Computed values

cubic Mg₃As₂ in Pn3̄m, cubic
functional: PBE
m_e*: 0.09 m0

orthorhombic SiS2 in Ibam
functional: r2SCAN+D3(BJ)
m_e*: 0.87 m0

tetragonal ordered ZnS₀.₅Te₀.₂₅Se₀.₂₅ in P4̄m2, tetragonal, (1,1) superlattice
functional: PBEsol
m_e*: 0.13 m0

In3GaTeSeS2 in P3m1, 3 + 3 superlattice
functional: r2SCAN+D3(BJ)
m_e*: 0.20 m0